Calculated properties

[r2SCAN+rVV10] bare GaAs(110), Cl atom (bonded to Cl) of intact adsorbed Cl2, coverage 0.74 per nm² (remark: at best metastable, as a reacted form is lower): Cl–Cl bond length = 2.28 Å, height above the topmost non-hydrogen atom of the adsorbate-free surface = 2.6 Å